phosphorus-doped ZnTe (10^17.5 cm⁻³) codoped with sulfur (10^17.5 cm⁻³) and grown at T = 500 °C with anion share 0.5 by our DFT code (r2SCAN) => log₁₀(p/cm⁻³) 17.43, acceptor level E<sub>A</sub> 0.0447 eV, thermodynamic supersaturation -0.447 eV
Ra<sub>2</sub>DyNbO<sub>6</sub> (Fm-3m) by r²SCAN => mean atomic volume 16 A^3/atom
As-doped (10^17 cm⁻³) ZnSe alloyed with 40% ZnTe and grown at 800 °C with an anion share of 0 by VASP (PBEsol with hybrid band edges) => log₁₀(p/cm⁻³) 14.18, log10 of the solid solubility limit in atoms/cm³ 18.63, thermodynamic supersaturation -0.529 eV
Zn<sub>2</sub>Ti<sub>4</sub>N<sub>3</sub> (P-3m1) by r²SCAN => calculated density 5.76 g/cm^3, E<sub>hull</sub> (compound itself excluded from the hull) 53 meV atom⁻¹, crystal binding energy relative to isolated atoms 5.35 eV per atom, DOS at E<sub>F</sub> 0.45 per eV per atom